Simulation summary

Q: What does PET-OMAD-S (machine-learned potential) give for L12 AlCu3 (Pm-3m)?
A: The bulk modulus is 137 GPa.

Q: What does GGA-PBEsol give for tetragonal CaNaP (P4/nmm)?
A: The volume is 22.5 Å³ per atom.